{"compound": "gas-phase dissociative ionization e⁻ + HNsBu2 → CH3CH2CH(CH3)NH + CH3CHCH2CH3⁺ + 2 e⁻", "system": "parent molecule: di-sec-butylamine", "method": "PBE0-D3(BJ)//ωB97X-D3(BJ)", "thermochemical threshold energy at 0 K [eV]": 10.44}
{"compound": "gas-phase dissociative electron attachment e⁻ + GeH(NMe2) → GeH + NMe2⁻", "method": "PBE0-D3(BJ)//ωB97X-D3(BJ)", "remark": "not checked against measurements", "thermochemical threshold energy at 0 K [eV]": 2.83}
{"compound": "gas-phase dissociative ionization e⁻ + SnCl(NMe2) → SnCl⁺ + NMe2 + 2 e⁻", "method": "CCSD(T)//ωB97X-D3(BJ)", "remark": "not checked against measurements", "thermochemical threshold energy at 0 K [eV]": 10.04}
{"compound": "gas-phase dissociative electron attachment e⁻ + Ta(OEt)2 → Ta(OEt) + OEt⁻", "method": "PBE0-D3(BJ)//ωB97X-D3(BJ)", "remark": "not checked against measurements; a ground state's spin is unsure", "thermochemical threshold energy at 0 K [eV]": 3.76}
{"compound": "reaction SiClBr2I(g) + e⁻ → SiBr2I⁺(g) + Cl⁻(g) + e⁻", "method": "CCSD(T)//ωB97X-D3(BJ)", "remark": "not checked against measurements", "thermochemical threshold energy at 0 K [eV]": 8.33}
{"compound": "H⁺ fragment ion production via e⁻ + AlH2I → AlHI + H⁺ + 2e⁻ in the gas phase", "method": "PBE0-D3(BJ)//ωB97X-D3(BJ)", "remark": "not checked against measurements", "thermochemical threshold energy at 0 K [eV]": 16.91}
{"compound": "gas-phase dissociative ionization e⁻ + GeCl3(NEt2) → GeCl3 + NEt2⁺ (rearranged) + 2 e⁻", "method": "B2GP-PLYP-D3(BJ)//ωB97X-D3(BJ)", "remark": "not checked against measurements", "thermochemical threshold energy at 0 K [eV]": 8.21}
{"compound": "dissociative electron capture by Al(CF3)3 in the gas phase giving Al(CF3)2 + CF3⁻", "method": "r2SCAN-D4//ωB97X-D3(BJ)", "remark": "not checked against measurements", "thermochemical threshold energy at 0 K [eV]": 1.39}
{"compound": "the gas-phase dissociative ionization e⁻ + AlH2(OSiH3) → AlH(OSiH3)⁺ + H + 2 e⁻", "method": "CCSD(T)//ωB97X-D3(BJ)", "remark": "not checked against measurements", "thermochemical threshold energy at 0 K [eV]": 10.57}
{"compound": "the gas-phase ion-pair formation e⁻ + CF3OCHF2 → CF3OCF2⁺ + H⁻ + e⁻", "system": "parent molecule: difluoromethyl trifluoromethyl ether", "method": "CCSD(T)//ωB97X-D3(BJ)", "remark": "not checked against measurements", "thermochemical threshold energy at 0 K [eV]": 11.90}
{"compound": "the gas-phase dissociative ionization e⁻ + SiMe2(SiH3) → SiMe2 + SiH3⁺ + 2 e⁻", "method": "ωB97M-V//ωB97X-D3(BJ)", "remark": "not checked against measurements", "thermochemical threshold energy at 0 K [eV]": 10.13}
{"compound": "the gas-phase dissociative ionization e⁻ + GaBr3(OMe2) → GaBr3⁺ + Me2O + 2 e⁻", "method": "ωB97M-V//ωB97X-D3(BJ)", "remark": "not checked against measurements", "thermochemical threshold energy at 0 K [eV]": 11.36}
{"compound": "the gas-phase ion-pair formation e⁻ + SiHFCl → SiFCl⁺ + H⁻ + e⁻", "method": "CCSD(T)//ωB97X-D3(BJ)", "remark": "not checked against measurements", "thermochemical threshold energy at 0 K [eV]": 11.26}
{"compound": "the gas-phase dissociative electron attachment e⁻ + WF5(OEt) → WF5 + OEt⁻", "method": "PBE0-D3(BJ)//ωB97X-D3(BJ)", "remark": "not checked against measurements", "thermochemical threshold energy at 0 K [eV]": 2.33}
{"compound": "gas-phase ion-pair formation e⁻ + Ta(NtBu)(NEtMe)2 → Ta(NEtMe)2⁺ (rearranged) + NtBu⁻ + e⁻", "method": "PBE0-D3(BJ)//ωB97X-D3(BJ)", "remark": "not checked against measurements; a ground state's spin is unsure", "thermochemical threshold energy at 0 K [eV]": 10.98}
{"compound": "the gas-phase ion-pair formation e⁻ + ZrCp(OH)3 → Zr(OH)3⁺ + Cp⁻ + e⁻", "method": "B2GP-PLYP-D3(BJ)//ωB97X-D3(BJ)", "remark": "not checked against measurements", "thermochemical threshold energy at 0 K [eV]": 8.58}
{"compound": "gas-phase dissociative electron attachment e⁻ + Zr(MeCp)Me(OMe) → Zr(MeCp)Me + OCH3⁻", "method": "B2GP-PLYP-D3(BJ)//ωB97X-D3(BJ)", "remark": "not checked against measurements", "thermochemical threshold energy at 0 K [eV]": 3.71}
{"compound": "the gas-phase ion-pair formation e⁻ + BaH2 → BaH⁺ + H⁻ + e⁻", "method": "CCSD(T)//ωB97X-D3(BJ)", "remark": "not checked against measurements", "thermochemical threshold energy at 0 K [eV]": 6.43}
{"compound": "electron-impact dissociative attachment of TeHBr gas forming TeH and Br⁻", "method": "PBE0-D3(BJ)//ωB97X-D3(BJ)", "remark": "not checked against measurements", "thermochemical threshold energy at 0 K [eV]": -1.17}
{"compound": "gas-phase electron-impact ion-pair formation e⁻ + (GaBr3)2 → GaBr3⁺ + GaBr3⁻ + e⁻", "method": "r2SCAN-D4//ωB97X-D3(BJ)", "remark": "not checked against measurements", "thermochemical threshold energy at 0 K [eV]": 8.99}
{"compound": "gas-phase dissociative electron attachment e⁻ + CoCp(CNMe) → Co(CNMe)⁻ + Cp", "system": "CNMe: methyl isocyanide", "method": "r2SCAN-D4//ωB97X-D3(BJ)", "remark": "not checked against measurements; the double hybrid and the other functionals disagree; a ground state's spin is unsure", "thermochemical threshold energy at 0 K [eV]": 3.23}
{"compound": "the gas-phase ion-pair formation e⁻ + InClBr → InBr⁺ + Cl⁻ + e⁻", "method": "PBE0-D3(BJ)//ωB97X-D3(BJ)", "remark": "not checked against measurements", "thermochemical threshold energy at 0 K [eV]": 7.61}
{"compound": "gas-phase dissociative ionization e⁻ + W(CO)4(CNMe) → W(CO)4 + CNMe⁺ + 2 e⁻", "system": "CNMe: methyl isocyanide", "method": "B2GP-PLYP-D3(BJ)//ωB97X-D3(BJ)", "remark": "not checked against measurements", "thermochemical threshold energy at 0 K [eV]": 13.54}
{"compound": "the gas-phase ion-pair formation e⁻ + AlMeF2 → AlF2⁻ + CH3⁺ + e⁻", "method": "r2SCAN-D4//ωB97X-D3(BJ)", "remark": "not checked against measurements", "thermochemical threshold energy at 0 K [eV]": 11.73}